compound & system & functional & remark & ΔE_mix vs. isostructural 2D MoSe₂ and 2D WSe₂ [meV atom⁻¹] \\
\hline
MoW₃Se₈ (molybdenum tungsten selenide) & sheet & PET-MAD-S 1.6+D3(BJ) (machine-learned potential) & doubtful: the cell and its end members may not have kept one structure & 0.723 \\